First-principles data

## Ga$_{7}$RuO$_{7}$ (P2$_{1}$/c), no spin
r2SCAN results
formation energy: -1.66 eV per atom

## Sr$_{2}$LaO$_{3}$ (I4/mmm)
r2SCAN results
formation energy: -3.00 eV per atom